| formula | system | functional | remark | result |
|---|---|---|---|---|
| the gas-phase dissociative ionization e⁻ + TiCpBr → TiBr⁺ + Cp + 2 e⁻ | - | r2SCAN-D4//ωB97X-D3(BJ) | not checked against measurements; an electronic state is unsure | thermochemical threshold at 0 K 11.49 eV |
| gaseous ZrCp(NMe2) | name: (cyclopentadienyl)(dimethylamido)zirconium | ωB97M-V without VV10//ωB97X-D3(BJ) | not checked against measurements | electronic contribution to the mean static polarizability 23.3 Å^3 |
| binding of the C$_3$H$_3$N$_2$⁻ anion to [Cu(H$_2$O)$_6$]²⁺ yielding [Cu(C$_3$H$_4$N$_2$)(OH)(H$_2$O)$_3$]⁺ + 2 H$_2$O in water | ligand, in any protonation state: imidazole | ωB97M-V/SMD//B3LYP-D4 with 12 explicit outer waters | this method missed its lab check; the method's mean absolute error on like measurements is 1.8 log units | log K for binding at 25 °C 14.9; standard reaction free energy ΔG° at 25 °C -85.3 kJ/mol |
| polycrystalline CsCl-type RuAl interconnect line with a 2 nm nonconducting liner | trench twice as deep as wide, 295 K, diffuse (p = 0) walls, grain length equal to conductor width | LAK + a Boltzmann-Landauer line model | not checked against measurements; some of the line model's inputs missed their lab checks; the grain boundaries' resistance may not be converged; a grain boundary is taken without spin, though a magnetic state lies lower; another form of a grain boundary would change it | R$_{line}$ per unit length at trench CD = 10 nm 3800 Ω/μm; R$_{line}$ per unit length at trench CD = 15 nm 845 Ω/μm; R$_{line}$ per unit length at trench CD = 20 nm 335 Ω/μm; R$_{line}$ per unit length at trench CD = 50 nm 27.2 Ω/μm |